Calculated properties

Task: estimate the r2SCAN+U+rVV10 result for CsMnInBr₄ (No. 11).
Answer: mean Bader atomic volume of cesium 39.3 Å^3, mean Bader atomic volume of manganese 14.3 Å^3, mean Bader atomic volume of indium 31.1 Å^3 and mean Bader atomic volume of bromine 39.5 Å^3

Q: What does r²SCAN give for Y₃Mg₂TiS₈ (No. 166)?
A: The mean Bader atomic volume of yttrium is 14.1 Å^3, the mean Bader atomic volume of magnesium is 6.8 Å^3, the mean Bader atomic volume of titanium is 10.4 Å^3 and the mean Bader atomic volume of sulfur is 32.8 Å^3.